DFT results

PET-MAD-S 1.6+D3(BJ) (machine-learned potential) run on CdLaCsSe3 in No. 63 (remark: without LO-TO splitting) finished: highest zone-center phonon frequency = 201 cm-1
PBEsol run on LuAu2 in P6/mmm, +3.6% uniaxial strain along [0001], other dimensions held (remark: doubtful) finished: energy relative to the unstrained cell = 10.20 meV/atom
DD-r2SCANH run on Zn4SSe3 in No. 38 finished: theoretical band gap = 2.8 eV
HSE06 run on SnNd2LaO in No. 123, +1% (001) biaxial strain (remark: doubtful: the run may have ended in a false, metastable or unconverged electronic or spin state) finished: net magnetic moment = 1.6 μB/atom